Calculated properties

Formula & Case & Theory & Remark & Result \\
\hline
cubic indium oxide & tantalum at the indium position (TaIn), on the 24d site with 6 O neighbours at a mean 2.19 Å & r²SCAN with HSE06 band edges + a hydrogenic model with r²SCAN's band mass & spin-orbit coupling matters here, and is left out; less sure for a partly filled d or f shell; the host's gap may be too narrow & transition level above valence band (+2/+1) 2.50 eV; transition level below conduction band (+2/+1) 0.10 eV; transition level above valence band (+1/0) 2.58 eV; transition level below conduction band (+1/0) 0.03 eV \\
bare Co(0001) & Mg atom (in C5H5Mg; bonded to 5 C, and to 3 Co of the surface) of reacted MgCp2 (split into C5H5Mg (on Co) and C5H5 (on Co)), coverage 1.19 per nm² & RPBE ΔSCF on r²SCAN+rVV10 geometries & its lab check passed, but had no case like this; its calibration, in a metal, may not carry over; other products may be lower & core-level Mg 2p3/2 binding energy (from the Fermi level, calibrated to one measured line) 49.86 eV \\